Simulation summary

crystal	space group	case	theory	remark	ΔEf [eV]
Y3Zr2N4	P-3m1	neutral Y vacancy (6-fold site), 36-atom cell, from the pure elements	PBEsol	-	4.8
cubic AuAgSb	No. 216	neutral V_Sb defect, 24-atom cell, chemical potentials of the pure elements	HSE06	doubtful: it includes the strain energy of another functional's geometry	1.7
tetragonal W2Ir9Pt	No. 123	neutral V_W defect, 48-atom cell, chemical potentials of the pure elements	PBEsol	-	3.4
Zr3TiAs4	P3m1	neutral Zr vacancy (site 3 of 3), 32-atom cell, from the pure elements	r2SCAN+SOC	doubtful: it includes the strain energy of another functional's geometry	3.1